Simulation summary

| Formula | System | Theory | Remark | A$_{iso}$(¹⁷⁷Hf) [MHz] | ¹⁷⁷Hf anisotropic hyperfine parameter b (A∥ = a + 2b) [MHz] |
|---|---|---|---|---|---|
| ferroelectric orthorhombic HfO$_2$ | nitrogen-titanium pair (N$_\text{O}$–Ti$_\text{Hf}$), charge 0, spin 1/2, on the O site with 3 Hf at a mean 2.10 Å, about C1 symmetry, nucleus: Hf with 6 O at 2.02 to 2.26 Å and 1 N at 2.26 Å, 2.26 Å from the atom with the most spin | DD-PBE0 on HSE06 geometries | hardly checked against measurements for such a metal; this charge is never the stable one; the electron may be partly the host's own; the isotropic part lacks core polarization | -14.4 | -0.49 |